Calculated properties

GFN1-xTB (tight binding) run on GeSi4 (space group R3m, no. 160), +3% uniaxial strain parallel to [0001] finished: effective mass of electrons = 0.36 m0
r2SCAN meta-GGA run on IrNiSi4 (space group R-3m) finished: density of states N(E) averaged over approximately EF ± 0.2 eV = 0.184 states/eV per atom
MACE-MPA-0 (machine-learned potential) run on Ti-Rh-Al compound TiRhAl (space group P3m1, no. 156) finished: lowest optical phonon frequency at Γ (imaginary shown as negative) = 72.05 cm-1
DFT (PBE) run on indium gallium aluminum nitride In2Ga2AlN5 (space group C222, no. 21) finished: atomic volume = 13.1 A^3/atom